{"formula": "ordered Mg0.5Cd0.5Te(100)", "sg": "Pmn21", "case": "11.4 Å thick", "xc": "vdW-DF3-opt1", "E_vac − E_VBM [eV]": 5.8}